{"compound": "TiN(111), with a full layer of F in the places of the next N", "system": "aniline adsorbed, 0.93 nm² cell", "method": "transition-state theory on r2SCAN+rVV10", "remark": "not checked against measurements", "Arrhenius parameter E_a of molecular desorption at 250 °C [eV]": 0.46, "base-10 logarithm of the Arrhenius A factor for non-dissociative desorption in s⁻¹ at 250 °C": 16.6, "log10 k_des (k_des in s⁻¹) for desorption of the intact molecule at 150 °C": 11.1, "log10 k_des (k_des in s⁻¹) for desorption of the intact molecule at 250 °C": 12.2, "log10 k_des (k_des in s⁻¹) for desorption of the intact molecule at 350 °C": 12.9}
{"compound": "amorphous Si3N4, surface groups: 4.3 NH2/nm² + 4.3 NH/nm²", "system": "bis(ethylcyclopentadienyl)ruthenium adsorbed on a full inhibitor layer of acetic acid (bound by AcOH + NH2* → C2H3O2* + NH3; 4.3 per nm²), 1.16 nm² supercell", "method": "transition-state theory on ωB97M-V//r2SCAN+rVV10", "remark": "not checked against measurements; one patch of a glass that a learned potential made; the slab has a lower form; with estimated vibrations", "Arrhenius parameter E_a of molecular desorption at 250 °C [eV]": 0.88, "log10 k_des (k_des in s⁻¹) for desorption of the intact molecule at 150 °C": 7.7, "log10 k_des (k_des in s⁻¹) for desorption of the intact molecule at 250 °C": 9.8, "log10 k_des (k_des in s⁻¹) for desorption of the intact molecule at 350 °C": 11.1}
{"compound": "amorphous SiO2 surface bearing 4.1 OH groups per nm²", "system": "RuO4 adsorbed on a full inhibitor layer of CF3COOH (bound by CF3COOH + OH* → C2O2F3* + H2O; 3.4 per nm²), less one molecule per cell,, 1.45 nm² supercell", "method": "transition-state theory on optB88-vdW//r2SCAN+rVV10", "remark": "not checked against measurements; one patch of a glass that a learned potential made; the slab has a lower form; with estimated vibrations", "Arrhenius parameter E_a of molecular desorption at 250 °C [eV]": 0.41, "log10 k_des (k_des in s⁻¹) for desorption of the intact molecule at 150 °C": 10.5, "log10 k_des (k_des in s⁻¹) for desorption of the intact molecule at 250 °C": 11.4, "log10 k_des (k_des in s⁻¹) for desorption of the intact molecule at 350 °C": 12.1}
{"compound": "amorphous WO3 with 4.1 OH/nm² (model of the native oxide on W)", "system": "MoCl5 adsorbed, 1.46 nm² supercell", "method": "transition-state theory on rev-vdW-DF2//r2SCAN+rVV10", "remark": "not checked against measurements; one patch of a glass that a learned potential made", "Arrhenius parameter E_a of molecular desorption at 250 °C [eV]": 1.09, "log10 k_des (k_des in s⁻¹) for desorption of the intact molecule at 150 °C": 5.1, "log10 k_des (k_des in s⁻¹) for desorption of the intact molecule at 250 °C": 7.6, "log10 k_des (k_des in s⁻¹) for desorption of the intact molecule at 350 °C": 9.3, "log10 k_des (k_des in s⁻¹) for desorption of the intact molecule at 450 °C": 10.5}